crystal & theory & energy referenced to the starting point [eV] \\
\hline
Si: silicon with 3 Si and 1 H added, in charge state +1, structure b144ad & PBEsol & 0.02 \\